First-principles data

Task: estimate the PBEsol result for Ag substituting for Sn in α-PbO2-type SnO2 (Pbcn) (1 in 8) (remark: doubtful: the cell isn't fully relaxed).
Answer: substitution energy 6.7 eV

Task: estimate the EAM (force field) result for the FePt$_3$Ni$_4$(010) surface (Immm, orthorhombic) (5.6 Å thick film).
Answer: γ$_{surf}$ 2.4 J/m²

Task: estimate the PBEsol result for substitutional Ta on the Cu site (TaCu) in Sr$_2$CuO$_3$ (Immm, orthorhombic) (1/5 substitution).
Answer: DOS near E$_F$ (about ±0.4 eV) 0.173 states/eV per atom

Q: What does HSE06 give for the (110) surface of Y6AsN2S2 (C2/m) (15.9 Å film)?
A: The calculated band-gap energy is 0.0 eV.

Task: estimate the r²SCAN result for a neutral Hg self-interstitial (Hg$_{\mathrm{i}}$) in CdHg$_3$Zn$_2$Te$_6$ (Pm, monoclinic) (24-atom supercell).
Answer: maximum atomic displacement in the host lattice 0.610 Å

Q: What does HISS give for CoPd$_5$HfGe$_4$ (Amm2, orthorhombic) (remark: doubtful: the cell and its end members may not have kept one structure)?
A: The mixing enthalpy with respect to P$\bar{6}$m2 Co$_6$HfGe$_4$ and P$\bar{6}$m2 Pd$_6$HfGe$_4$ is 31.33 meV/atom.

Q: What does HSE06 give for Zr$_2$Pt$_2$Ga (C2/c, monoclinic)?
A: The DOS near E$_F$ (about ±0.2 eV) is 0.640 states/eV per atom.

Task: estimate the HISS result for the KIrF$_6$(11$\bar{2}$0) surface (R$\bar{3}$m, rhombohedral) (3.8 Å thick film).
Answer: magnetic moment 0.2 μ_B/atom